r2SCAN predicts that CoNi3Pt12 (space group P4/mmm) has a mean Bader charge (Co) of 0.79 e, a mean Bader charge (Ni) of 0.56 e and a mean Bader charge (Pt) of -0.21 e.

r2SCAN gives Mg2Cu4Al3 (space group Cmce) an absorption of a small sphere in water (400 to 700 nm) of 14 μm²/μm³ and an absorption of a small sphere in water (700 to 1350 nm) of 3.0 μm²/μm³.

r2SCAN predicts that AgPd3Se6 (space group P21/m) has a volume of 22.3 Å³/atom.

r2SCAN+rVV10 predicts that AgBi3Te5 (space group C2/m) has a gap slope with pressure of -3.5 meV/GPa, a calculated gap slope with log volume of 0.13 eV, a calculated least direct gap slope with log volume of 0.19 eV and a hydrostatic bulk modulus of 36.5 GPa.

r2SCAN+rVV10 predicts that Cs6SCl2 (space group Pnnm) has a plasma frequency of 0.70 eV, a rms Fermi velocity of 2.91 ×10⁵ m/s, a resistivity times mean free path of 323 ×10⁻¹⁶ Ω m², a lowest plasma frequency of 0.29 eV, a highest plasma frequency of 0.92 eV and a resistivity times mean free path along best axis of 202 ×10⁻¹⁶ Ω m².

r2SCAN predicts that Cs4NaHg3F12 (space group Im-3m) has a states at Fermi level with spin-orbit coupling of 0.29 per eV per atom.

r2SCAN predicts that NbFeNiIr (space group Pmmm) has a magnetisation of 0.40 T and a spin polarisation at Fermi level of -66 %.

r2SCAN+rVV10 predicts that MnGeAsO (space group P4/nmm) has an interband ε2 (0.5 eV) of 20, an interband ε2 (0.75 eV) of 20, an interband ε2 (1 eV) of 7.9, an interband ε2 (1.25 eV) of 5.5, an interband ε2 (1.5 eV) of 4.9 and an interband ε2 (2 eV) of 7.9.

r2SCAN+rVV10 predicts that HgV2O2F8 (space group P-1) has a field gradient Vzz (V) of -2.68 ×10²¹ V/m², a field gradient's asymmetry (V) of 0.36, a quadrupole coupling size (V) of 3.37 MHz, a highest NQR line (V) of 0.713 MHz, a field gradient Vzz (O) of -1.80 ×10²¹ V/m² and a field gradient's asymmetry (O) of 0.13.

r2SCAN predicts that Fe12CoGe3 (space group Pm-3m) has a magnetisation of 2.00 T and a spin polarisation at Fermi level of -50 %.

HSE06 gives Li3Co3CrO8 (space group C2/m) a sizes of the largest moments within atomic spheres (Cr) of 1.72 μB.

r2SCAN shifted to the HSE06 gap predicts that Ra3Yb4O9 (space group R32) has a refractive index at 589 nm (across c) of 1.89 and a refractive index at 589 nm (along c) of 1.94.

r2SCAN+U shifted to the HSE06 gap predicts that Cr3BO6 (space group Pnma) has an onset of direct absorption at 1 per μm of 4.26 eV, a calculated onset above band gap of 0.03 eV, an onset of direct absorption at 10 per μm of 4.62 eV, a direct absorption at 589 nm of 0.00 per μm and an efficiency of an ideal solar cell 0.5 μm thick by direct absorption of 0.0 %.

r2SCAN predicts that GaCr4S8 (space group F-43m) has a unscreened plasma energy of free electrons of 0.80 eV, a lowest plasmon of 20.60 eV, a sunlight absorbed by an opaque piece of 71 %, a daylight through a 10 nm film of 51 % and a mean interband ε2 from 800 to 2500 nm of 3.7.

r2SCAN gives lithium tungstate(IV) a cohesive energy with spin-orbit coupling of 5.57 eV/atom.

r2SCAN predicts that Ti3CuGa2 (space group P4/mmm) has a bulk modulus of 129 GPa.